Calculated properties

Crystal, Symmetry, Method, Result
NpSn2F8, C2/m, r²SCAN+rVV10, tin 5p occupation number per atom 0.7; occupied Sn 5p band centre relative to the VBM -4.69 eV; fluorine 2p occupation number per atom 5.5; occupied F 2p band centre relative to the VBM -4.46 eV
vacancy-ordered double perovskite Cs2WCl6, Fm-3m, r²SCAN+U+rVV10, mean Bader charge on cesium atoms 0.88 e; mean Bader charge on tungsten atoms 2.13 e; mean Bader charge on chlorine atoms -0.65 e
CuAsO4, I41md, hybrid DFT (HSE06), theoretical E_gap 1.82 eV
TlSrPO4, P21/m, r²SCAN+rVV10, in-plane me* 0.82 m_e; density of states effective mass for electrons 1.7 m_e; electron effective density of states (Nc) at 300 K 5.5e+19 cm^-3; energy offset of the second conduction band from the first 0.00 eV; hole effective mass 7.7 m_e; in-plane effective mass of holes 6.4 m_e